formula	case	theory	remark	result
hydroxylated m-HfO2(-111) slab with 2.3 singly coordinated and 2.3 bridge-bonded OH groups per nm² of surface	W atom (in C10H24N3W; bonded to 3 N, and to 2 O of the surface) of the adsorbed product of the step O-H* + W(NtBu)2(NMe2)2 → O-W(NtBu)2(NMe2)* + HNMe2, coverage 0.76 per nm²	r²SCAN ΔSCF on r²SCAN+rVV10 geometries	not checked against measurements; the product may have lower forms; less sure for a transition metal in a compound	core-level W 4f7/2 binding-energy shift (relative to W bonded to 4 N in gaseous W(NtBu)2(NMe2)2) 0.58 eV; initial-state part of the W 4f7/2 shift (relative to W bonded to 4 N in gaseous W(NtBu)2(NMe2)2) 1.59 eV; final-state (screening) part of the W 4f7/2 shift (relative to W bonded to 4 N in gaseous W(NtBu)2(NMe2)2) -1.01 eV
Ir(111) surface with a 1/4 ML (2×2) oxygen overlayer in fcc hollow sites	W atom (bonded to O and 4 Cl, and to O of the surface) of intact adsorbed WOCl4, coverage 0.98 per nm²	RPBE ΔSCF on r²SCAN+rVV10 geometries	not checked against measurements; partly dissociated, with a bond stretched by over 18%; at best metastable, as a reacted form is lower; a bond of the surface opens; less sure for a transition metal in a compound	ΔBE(W 4f7/2) vs. W bonded to O and 4 Cl in WOCl4(g) (adsorbate-free surface work function added) -3.58 eV